Task: estimate the PBE0-D3(BJ)/SMD//B3LYP-D4 result for aqueous H$_3$O⁺-assisted hydrolysis of the B-N bond of the B(NH$_2$)$_2$-NHB(NH$_2$)$_2$ cluster, a model of boron nitride (explicit solvation by 3 further H2O, 1 mol dm⁻³ etchant, by an associative mechanism) (remark: this method missed its lab check; the change with temperature is unreliable; probably overstates the barrier, as another protonated group would leave first).
Answer: log10(k$_{Eyring}$/s⁻¹) per bond at 80 °C with 1 mol/L etchant 5.2 and log10(k$_{Eyring}$/s⁻¹) per bond at 160 °C with 1 mol/L etchant 6.7

Q: What does RPBE on rescaled r2SCAN geometries give for a freestanding (100) thin film (t = 3.08 nm) of tantalum(III) nitride (TaN) (#225) (14 atomic layers thick, [011] transport direction, T = 300 K) (remark: not checked against measurements; partly reconstructed from the ideal cut)?
A: The Sharvin conductance per unit width with E$_F$ shifted by -0.2 eV is 55.6 G₀/nm, the Sharvin conductance per unit width with E$_F$ shifted by -0.1 eV is 58.0 G₀/nm, the Sharvin conductance per unit width with E$_F$ shifted by +0.1 eV is 59.2 G₀/nm and the Sharvin conductance per unit width with E$_F$ shifted by +0.2 eV is 58.6 G₀/nm.

Task: estimate the BEEF-vdW on rev-vdW-DF2 geometries result for an ordered monolayer of the phosphonic acid C18H39O3P (R-PO(OH)2 → RPO3H* + H*, R = octadecyl, H* on a surface anion) on bare β-Ga$_2$O$_3$(010) (remark: not checked against measurements; the uncoated surface has a lower, rebuilt form; a small difference, which magnifies errors; at one density or more, protons moved, so the layer isn't quite the equation's product; at one density or more, includes a rearrangement of the surface).
Answer: ΔE per added molecule (1.46 → 2.91 molecules/nm², ΔE < 0 favorable) -3.8 eV and ΔE per added molecule (2.91 → 4.37 molecules/nm², ΔE < 0 favorable) -3.0 eV

Task: estimate the PW6B95-D3(BJ)//ωB97X-D3(BJ) result for the gas-phase allyl/hydride exchange Ni(C3H5)Cp + SiH(CH$_3$)$_3$ → Ni(H)Cp + Si(CH$_2$CHCH$_2$)(CH$_3$)$_3$ (remark: not checked against measurements).
Answer: transition-state enthalpy relative to the separated reactants at 298 K for the triplet pathway 113.3 kJ/mol

Task: estimate the PBEsol result for anatase-type TiO$_2$ doped with 1 Ti-site Lu and 1 O-site F per 16 formula units (lowest-energy config. found, stress = 0, SG Pm, ideal anatase axes a ≤ b) (remark: the same calculation in r2SCAN+rVV10 missed its lab check; functionals disagree on whether it's polar; the cell is polar, so this may be a frozen ferroelectric's response).
Answer: soft-mode frequency ω$_s$ in the a direction 236 1/cm, soft-mode frequency along the b axis 90 1/cm, frequency of the soft mode polarized along c 303 1/cm, ratio of the soft-mode dielectric strength to the ionic permittivity along a 0.60, fraction of the b-axis ionic permittivity due to the soft mode 0.18 and soft-mode fraction of the ionic dielectric constant along c 0.34

Q: What does harmonic transition-state theory on r2SCAN+rVV10//rev-vdW-DF2 give for the surface reaction H$_2$O* + I* → HI* + OH* on an Al/Cu-terminated η2-CuAl(001) slab in the b < c < a axis setting (remark: the same calculation in rev-vdW-DF2 missed its lab check on barriers; a lower minimum lies just before the saddle)?
A: The log10 of the forward rate constant in s⁻¹ at 200 °C, per site at unit coverages is 2.8, the log10 of the forward rate constant in s⁻¹ at 300 °C, per site at unit coverages is 4.8 and the log10 of the forward rate constant in s⁻¹ at 400 °C, per site at unit coverages is 6.2.

Q: What does r2SCAN+rVV10 give for a rearranged form of fluorinated α-Al2O3(1-102), with terminal F and bridging F, after adsorbing 3.3 HF per nm² (1.22 nm² supercell) (remark: a rebuilt layer, which a real surface needn't reach)?
A: The mean net atomic charge (Bader) of added F with 2 Al neighbors is -0.90 e and the mean F-Al bond length for added F bonded to 2 Al is 1.842 Å.

Q: What does r2SCAN-D4//rev-vdW-DF2 give for solid Ca(C13H22N)2 (C13H22N has SMILES Cc1c(C)c(CCN(C)C)[c-](C)c1C) (molecular solid, space group: R-3c, formula units per primitive cell: 6, packing: hypothetical, from the Ba analog) (remark: the same calculation in rev-vdW-DF2 missed its lab check on differences between like compounds)?
A: The magnitude of the static lattice energy (vibrations neglected) is 136.4 kJ/mol, the Δ$_{sub}$H at 298 K (approximated by static Δ$_{sub}$E − 2RT) is 131.4 kJ/mol and the D4 dispersion contribution to the static sublimation energy is 85.9 kJ/mol.

Q: What does LAK on r2SCAN geometries give for a Ga atom (bonded to 4 O; to 5 O without the defect; 2.32 Å from the defect) at an O vacancy (charge +2; the missing O was bonded to 1 In and 3 Ga; nearest metals In at 2.0 Å, Ga at 2.3 Å, Ga at 2.3 Å, Ga at 2.6 Å and Ga at 3.4 Å) in amorphous 1:2:1 indium-gallium-zinc oxide (remark: such values missed their lab check; a learned potential made the glass; includes a lasting rearrangement of the glass)?
A: The ⁷¹Ga NMR quadrupolar coupling parameter C_Q is -13.6 MHz.

Q: What does r²SCAN give for an O atom (bonded to 2 In and 2 Zn; to 2 In and 1 Zn without the defect; 3.62 Å from the defect) at an O vacancy with one H 4.2 Å away (charge -1; as H on metal; the missing O was bonded to 1 In and 2 Ga; the metals nearest to the vacant site are Zn at 1.7 Å, In at 1.8 Å, In at 2.3 Å, In at 2.4 Å and Ga at 3.5 Å) in amorphous 4:1:1 indium-gallium-zinc oxide (remark: such values missed their lab check; a learned potential made the glass; metals trap two of the electrons, and in HSE06 such forms are almost never as stable as charge +1)?
A: The ¹⁷O C_Q is 3.95 MHz and the η$_Q$ is 0.38.

Q: What does LAK on r2SCAN geometries give for a Zn atom (bonded to 5 O; 3.43 Å from the defect) at an O vacancy holding one H (charge +1; as H on metal; the missing O was bonded to 1 In, 1 Ga and 2 Zn; nearest metals Zn at 1.8 Å, Zn at 1.9 Å, In at 2.2 Å, Ga at 2.3 Å and Zn at 3.4 Å) in amorphous 2:1:3 indium-gallium-zinc oxide (remark: such values missed their lab check; a learned potential made the glass)?
A: The ⁶⁷Zn C_Q is 26.3 MHz.

Q: What does HSE06-D3(BJ)//r2SCAN+rVV10 give for the reaction SiH2Cl2(g) + H* → SiH2Cl* + HCl(g) (exchange with a surface group; the molecule's Cl atom bonds to the surface group's H atom, and the rest of the molecule stays on the surface) at a surface In atom on H-covered InN(0001) (H on three top atoms in four, 1.30 nm² cell) (remark: not checked against measurements)?
A: The binding energy before reaction (negative if bound) is -0.79 eV.

Task: estimate the ωB97M-V without VV10//ωB97X-D3(BJ) result for gaseous SiF3(iPr-amd) (name: (N,N'-diisopropylacetamidinato)trifluorosilane).
Answer: total dipole moment 6.54 D

Q: What does r2SCAN ΔSCF on r2SCAN+rVV10 geometries give for an O atom (in C10H28GeO2SbSi2; bonded to C and Ge; accepting an H bond from O; one of 2 alike) of the adsorbed product of the step O-Ge(OEt)3* + Sb(SiMe3)3 → O-Ge(OEt)2(Sb(SiMe3)2)* + SiMe3(OEt) (earlier: Ge(OEt)4 binds at O-H and loses OEt as EtOH) on (101)-oriented α-cristobalite SiO$_2$ with a single-silanol surface concentration of 4.9 × 10¹⁴ cm⁻² (areal coverage of 0.61 per square nanometer) (remark: not checked against measurements; the product may have lower forms)?
A: The initial-state part of the O 1s shift (relative to O bonded to C and Ge in gaseous Ge(OEt)4) is 1.03 eV.

Task: estimate the r2SCAN+rVV10 result for centrosymmetric orthorhombic (Pbcn) HfO$_2$ with Ca dopants on 3.12% and Mo dopants on 3.12% of the metal sites (0 GPa, Hf$_{30}$CaMoO$_{64}$ quasirandom supercell, single configuration).
Answer: effective CN of Ca 5.9, mean bond distance of Ca to its bonded neighbours 2.267 Å, effective CN of Hf 5.8, mean bond distance of Hf to its bonded neighbours 2.078 Å, effective CN of Mo 5.4 and mean bond distance of Mo to its bonded neighbours 1.902 Å

Q: What does r2SCAN ΔSCF give for the nearest metal to an H on metal at an O vacancy holding two H (charge +2) in amorphous In-Zn oxide (In:Zn = 1:2) (remark: not checked against measurements; a learned potential made the glass; without the cell's charged background, about 0.2 eV higher per unit of positive charge)?
A: The Zn 2p XPS binding-energy shift from the element's average in the defect-free film (mean over 6 Zn-occupied sites) is 0.47 eV, the lowest shift in Zn 2p core-electron binding energy (ΔCEBE) among 6 zinc sites, measured from the zinc mean in the defect-free film is 0.36 eV and the Zn 2p core-level shift (CLS) from the mean Zn 2p BE of the defect-free film, maximum across the 6 sites that are Zn is 0.68 eV.